First-principles data

r2SCAN+rVV10 run on CsBePaSe4 in P21/m finished: energy above the convex hull = 36 meV per atom, cohesive energy per atom = 4.60 eV/atom, ρ_calc = 5.91 g/cm^3, formation energy with SOC = -1.415 eV/atom
r2SCAN+U+rVV10 run on CrNp2Cl8 in C2/m finished: energy above the convex hull = 58 meV per atom, ρ_calc = 4.77 g/cm^3, formation energy with SOC = -2.047 eV/atom